rev-vdW-DF2 run on atomic F adsorbed on bare CoSi2(111), ending in a Si-Co-Si trilayer, areal density of adsorbates: 0.91 nm⁻² finished: shortest bond from adsorbate F to surface Si = 1.63 angstrom
rev-vdW-DF2 run on F adatom on Ir(111) precovered with 16.5 Si atoms per nm², A = 1.03 nm² (remark: the layer has a lower arrangement that the search missed; the layer is metastable) finished: shortest F–Si bond length between adsorbate and surface = 1.61 angstrom
rev-vdW-DF2 run on atomic F adsorbed on Si-terminated C49-TiSi2(021) (axes a < c < b) finished: shortest F–Si bond length between adsorbate and surface = 1.72 angstrom, shortest F–Ti bond length between adsorbate and surface = 2.27 angstrom
vdW-DF2 run on XeF2 adsorbed on bare NiSi(010), in the setting Pnma, whose b is the shortest axis, coverage 0.89 per nm², reacted: split into Xe (on Ni) and 2 × F (on Si), 2 Xe-F bonds opened (remark: the thin slab distorts; the surface is metastable, as it has a lower form) finished: shortest bond from adsorbate F to surface Si = 1.64 angstrom
r2SCAN+rVV10 run on atomic F adsorbed on bare Si0.5Ge0.5(100), with buckled dimers (p(2×2)), areal density of adsorbates: 0.82 nm⁻² (remark: one random arrangement of the alloy) finished: shortest bond from adsorbate F to surface Si = 1.61 angstrom
r2SCAN+rVV10 run on F2 adsorbed on Si(110), with one H on each top Si atom, coverage 0.80 per nm², reacted: split into 2 × F (on Si), 1 F-F bond opened finished: shortest bond from adsorbate F to surface Si = 1.60 angstrom
r2SCAN+rVV10 run on atomic F adsorbed on bare 4H-SiC(11-20), areal density of adsorbates: 0.93 nm⁻² finished: shortest bond from adsorbate F to surface Si = 1.59 angstrom
rev-vdW-DF2 run on atomic F adsorbed on Si-terminated tetragonal MoSi2(112) precovered with 9.7 F per nm², A = 1.24 nm² (remark: the surface itself rearranges; may include a further rebuilding of the surface) finished: shortest F–Si bond length between adsorbate and surface = 1.61 angstrom
rev-vdW-DF2 run on RhF6 adsorbed on Si-terminated MnP-type RhSi(011) (axes b < a < c) finished: shortest F–Si bond length between adsorbate and surface = 1.67 angstrom, shortest F–Rh bond length between adsorbate and surface = 2.26 angstrom, longest Rh–F bond in the adsorbed species = 2.25 angstrom
r2SCAN+rVV10 run on atomic F adsorbed on amorphous SiO2 with 2.1 OSiMe3 and 2.1 OH per nm², areal density of adsorbates: 0.69 nm⁻² (remark: one small patch, and a learned potential made the glass; the surface is metastable, as it has a lower form; at best metastable, as a reacted form is lower in r2SCAN+rVV10; a bond of the surface opens) finished: shortest bond from adsorbate F to surface Si = 1.58 angstrom
rev-vdW-DF2 run on CH3F adsorbed on Si-terminated IrSi(011) (axes b < a < c) finished: shortest F–Si bond length between adsorbate and surface = 2.22 angstrom, longest C–H bond in the adsorbed species = 1.10 angstrom, d_C–F of the adsorbed species = 1.45 angstrom
rev-vdW-DF2 run on PtF6(ads) on PtSi(011) (b < a < c setting) with outermost Si layer (remark: some starts fell apart, so it may be short-lived) finished: shortest F–Si bond length between adsorbate and surface = 1.68 angstrom, longest Pt–F bond in the adsorbed species = 2.23 angstrom
rev-vdW-DF2 run on F adatom on Mo(110) precovered with 16.9 Si atoms per nm², A = 1.12 nm² finished: shortest F–Si bond length between adsorbate and surface = 1.61 angstrom